Computed values

According to DFT (r2SCAN), interstitial fluorine in amorphous indium zinc oxide (In:Zn = 1:3) (charge state -1, F⁻ ion bound to Zn (2.03 Å) and Zn (2.07 Å)) (remark: a learned potential made the glass) has a highest harmonic wavenumber of the defect's atoms, with the host held of 338 cm-1 and a Bader charge of that F of -0.80 e.
According to r2SCAN+rVV10, Na adatom on free-standing graphene with a divacancy (remark: not checked against measurements) has a barrier to pass through the sheet from where it lands of 4.07 eV.
At the HSE06 on r2SCAN geometries level, an O atom (of a hydroxyl; neighbours Ga at 1.85 Å (which has 4 O), In at 2.21 Å (6 O); H at 1.000 Å; 1.0 Å from the defect) at interstitial H (charge +1; as a hydroxyl; nearest metals Ga at 2.4 Å, In at 2.6 Å, In at 2.9 Å, Zn at 3.0 Å and Ga at 3.1 Å) in a-InGaZnO (In:Ga:Zn = 2:3:1) (remark: such values missed their lab check; a learned potential made the glass; includes a lasting rearrangement of the glass) shows a quadrupole coupling C_Q of ¹⁷O of 6.64 MHz and a field-gradient asymmetry η of 0.40.
At the HSE06-D3(BJ)//r2SCAN+rVV10 level, the etch step (*O)2(*SiCl)SiCl + HCl(g) → (*O)(*SiCl)SiCl2 + *OH (HCl breaking the Si-O back bond; O inserted in two of its back bonds) on dimerized Si(100)-(2×1) with one terminal Si-Cl bond per dimer atom (simulation box with 1.18 nm² in-plane area) (remark: r2SCAN+rVV10 missed its lab check on barriers) shows an activation barrier (from the adsorbed state) of 1.54 eV, a transition-state energy (relative to the separated reactants) of 1.37 eV, a reverse barrier of 1.06 eV and an overall barrier (largest rise from any state to a later one) of 1.54 eV.
According to B3LYP-D4/C-PCM, the second intermediate in the aqueous cleavage of the Si-Ge bond of SiH(OH)2-GeH3 (a cluster model of SiGe) by F⁻ (3 further explicit waters, etchant at 1 mol/L, associative path; at this point: with the bond broken and a new group on the center) has a Si-Ge distance (bond to the leaving group) of 4.261 Å, a Si-F distance (new bond) of 1.624 Å and an angle between the new bond and the bond to the leaving group of 138 degrees.
At the r2SCAN with HSE06 band edges level, interstitial Ti in Ta3N5 (space group Cmcm) (remark: a lower state may be missing; a further charge may be stable) shows a highest stable charge of 4 e and a lowest stable charge of 0.00 e.
At the scalar-relativistic r2SCAN level, an isolated pair of neutral Ne and Cr atoms (lowest electronic state found, positive if the Cr end is positive) shows a dipole moment (1.5 Å apart) of -2.01 D, a dipole moment (1.6 Å apart) of -4.03 D, a dipole moment (1.8 Å apart) of -3.05 D, a dipole moment (2 Å apart) of -2.31 D, a dipole moment (2.2 Å apart) of -1.73 D and a dipole moment (2.4 Å apart) of -1.27 D.
According to LAK on r2SCAN geometries, a Ga atom (bonded to 4 O; 3.49 Å from the defect) at interstitial H (charge -1; as a hydroxyl; nearest metals Zn at 2.3 Å, Ga at 2.4 Å, Ga at 2.4 Å, In at 2.8 Å and In at 3.2 Å) in amorphous In-Ga-Zn oxide (In:Ga:Zn = 1:3:2) (remark: such values missed their lab check; a learned potential made the glass; metals trap two of the electrons, and in HSE06 such forms are almost never as stable as charge +1; includes a lasting rearrangement of the glass) has a quadrupole coupling C_Q of ⁷¹Ga of -16.0 MHz.
At the PBEsol (partly with r2SCAN force constants) + T-matrix and Boltzmann transport level, palladium replacing silicon in 3C-SiC (space group F-43m) (q = +2, without phonon-carrier scattering) (remark: the same calculation in r2SCAN missed its lab check on dopants that give free carriers; the defect's scattering is probably a little low; may not be converged in the phonon mesh; rough, as it's largely extrapolated to long waves; from a small supercell, whose images affect the defect strongly) shows a lattice thermal conductivity at 300 K (1e21 defects/cm³) of 62.6 W/(m K).
According to r2SCAN on HSE06 geometries, cobalt replacing gallium in InGaZnO₄ (space group P2/m) (Ga and Zn ordered in rows, charge +1, spin 3/2, about Cs symmetry, nucleus: O with 1 Ga at 1.93 Å, 1 Co at 1.96 Å and 2 Zn at 2.03 Å, 1.96 Å from the atom with the most spin) (remark: the ground state is unsure; in a test radical the isotropic part was over 25% off the all-electron value) has an isotropic ¹⁷O hyperfine coupling a of 0.28 MHz and an axial ¹⁷O hyperfine coupling b (A∥ = a + 2b) of 2.75 MHz.
According to ωB97M-V//ωB97X-D3(BJ), gaseous MoOClBr (name: bromochlorooxomolybdenum) (remark: the singlet is spin-contaminated, so the true gap is probably about twice this) has an electronic energy of the singlet relative to the triplet of 0.27 eV.
At the PBEsol ΔSCF on r2SCAN+rVV10 geometries level, a C atom (in C14H17Ru; bonded to 3 H and C; 4.9 Å above the adsorbate-free surface's top heavy atom) of reacted Ru(EtCp)2 (split into C14H17Ru (on Ir) and H (on Ir)) on bare Ir(111) (coverage 0.98 per nm²) (remark: its lab check passed, but had no case like this; other products may be lower; the hole is probably overscreened in this small cell; a charge-transfer final state, so the main line may lie higher) shows a core-level C 1s binding energy (from the Fermi level, calibrated to one measured line) of 285.33 eV.